Computed values

HSE06+D3(BJ) predicts that an O dangling bond (backed by one Al) with added H near the interface of amorphous Al2O3 on monolayer WSe2 (1.0 Å into the amorphous Al2O3 from interface 2) (remark: one site in one model; a nearby site is lower; a lower state of another sort isn't counted; includes a wider rearrangement of the stack; the defect moves or rebonds away from this site; a lower structure may be missing; not checked against measurements) has a binding energy (positive if bound) relative to interstitial H 4.8 Å into the amorphous Al2O3 (Fermi level at the VBM of monolayer WSe2) of 1.81 eV, a binding energy (positive if bound) relative to interstitial H 4.8 Å into the amorphous Al2O3 (Fermi level at mid-gap of monolayer WSe2) of 1.81 eV and a binding energy (positive if bound) relative to interstitial H 4.8 Å into the amorphous Al2O3 (Fermi level at the CBM of monolayer WSe2) of 1.37 eV.